Compound; Theory; Remark; Result
orthorhombic GeS (001) on top of NaCl-type TbN (100); r²SCAN+rVV10; -; "W_sep 1.19 J/m²; shortest interatomic distance across the interface 1.90 angstrom; interfacial dipole 1.58 eV"
Ca/ZnS (110) Schottky junction; r²SCAN with HSE06 band edges; "this method failed a lab check: a barrier's change between two contacts on one III–V crystal; this method failed a lab check: a barrier's change between two nitrides or other such compounds on Si or Ge"; "ΦBn 0.72 eV; ΦBp 2.63 eV"
hexagonal Hf5Ge3 (10-10)/double perovskite Ca3WO6 (010) interface; r²SCAN+rVV10 with HSE06 band edges; this method failed a lab check: a barrier's change between two metals on one substrate; "ΦBn 0.20 eV; ΦBp 4.42 eV"
a-Ta2O5/SiGe gate stack; dielectric-dependent PBE0; "a learned potential made the glass; this method failed its lab check"; calculated dielectric film band gap (Eg) 5.679 eV
a-Al2O3 with a crystalline TiVC2 overlayer, interfacial oxygen 4.5 nm⁻²; r²SCAN; a learned potential made the glass; separated-electrode WF 4.789 eV
AlAs0.125P0.875/GaAs0.125P0.875 on GaP(110); HSE06 + SOC; -; "CBO (second layer − the first layer) 0.604 eV; VBO (first layer − the second layer) -0.567 eV; calculated band gap Eg of the first layer 2.050 eV; calculated band gap Eg of the second layer 2.086 eV"
tetragonal Fe2B (211) on top of monoclinic As2Te3 (201); r²SCAN+rVV10; this method failed a lab check: work of separation; W_sep 1.63 J/m²
largely disordered SrTa on amorphous ZrO2 with 7 O/nm² between them; r²SCAN with HSE06 band edges; "a learned potential made the glass; doubtful"; ΦBp 4.349 eV
SiC (110) (F-43m)/orthorhombic TlF (100) heterojunction; r²SCAN+rVV10 with HSE06 band edges; -; "VBO (film − the substrate) 0.87 eV; CBO (film − the substrate) -0.40 eV"
PtS2/Mo0.25W0.75Se2 van der Waals heterostructure; r²SCAN+rVV10 with HSE06 band edges; this method failed a lab check: barrier for holes; VBO (bottom layer − the top layer) 1.477 eV
C49 ZrSi2 (001) on top of hexagonal CuScO2 (10-10); r²SCAN+rVV10; -; "shortest interatomic distance across the interface 1.74 angstrom; interfacial dipole 1.07 eV"
a-Hf0.8Al0.2O1.16N0.5/4H-SiC gate stack; dielectric-dependent PBE0; a learned potential made the glass; calculated dielectric film band gap (Eg) 4.323 eV
RuAl (110) on top of Hf-terminated orthorhombic perovskite-structured SrHfO3 (010); r²SCAN+rVV10 with HSE06 band edges; -; ΦBn 2.39 eV
orthorhombic InOF (011)/rhombohedral SrZrN2 (10-14) heterojunction; r²SCAN+rVV10 with HSE06 band edges; -; "VBO (film − the substrate) -2.72 eV; CBO (film − the substrate) -0.73 eV"
HfSi/Si (111) Schottky junction, with segregated Ba; r²SCAN with HSE06 band edges; this method failed its lab check; "ΦBn -0.02 eV; ΦBp 1.14 eV"
cubic Ge (111)/chalcopyrite MgGeAs2 (110) heterojunction; r²SCAN+rVV10 with HSE06 band edges; -; "VBO (film − the substrate) 0.77 eV; CBO (film − the substrate) -0.07 eV"